Simulation summary

A vacancy on the Si sublattice (V_Si) in nickel disilicide (NiSi2) (Fm-3m, cubic) was studied in r2SCAN meta-GGA (remark: this method missed its lab check on diffusion in compounds; which defect holds an off-stoichiometry is unsure), where its activation energy of diffusion, formation plus migration (stoichiometric crystal at 300 °C) equals 2.00 eV. Within RPBE, Ir-Si divacancy in iridium monosilicide (IrSi) (Pnma, orthorhombic) (remark: the same calculation in r2SCAN missed its lab check on diffusion in compounds; the perfect crystal would probably distort at 0 K; a lower path may exist; the crystal distorts easily, so it may depend on the cell; may not be converged with the cell's size) is found to have an activation energy of diffusion, formation plus migration (along a, stoichiometric crystal at 300 °C) of 4.65 eV, an activation energy of diffusion, formation plus migration (along b, stoichiometric crystal at 300 °C) of 4.24 eV and an activation energy of diffusion, formation plus migration (along c, stoichiometric crystal at 300 °C) of 4.65 eV. Hf on Si's site paired with one Si vacancy in HfSi2 (Cmcm) was studied in DFT (PBEsol) (remark: the same calculation in r2SCAN missed its lab check on diffusion in compounds), where its activation energy of diffusion, formation plus migration (along c, stoichiometric crystal at 300 °C) equals 5.19 eV and its migration barrier counted from the lowest metastable state on its path (along c) equals 0.95 eV. Within DFT (PBEsol), a vacancy on the Ir sublattice (V_Ir) in IrAl (Pm-3m, cubic) (remark: the same calculation in r2SCAN missed its lab check on diffusion in compounds; pairs of vacancies form at almost no cost in this crystal) is found to have an activation energy of diffusion, formation plus migration (stoichiometric crystal at 300 °C) of 4.66 eV. Within RPBE, a vacancy on the Si sublattice (V_Si) in titanium disilicide (TiSi2) (Cmcm, orthorhombic) (remark: the same calculation in r2SCAN missed its lab check on diffusion in compounds) is found to have an activation energy of diffusion, formation plus migration (along c, stoichiometric crystal at 300 °C) of 1.07 eV.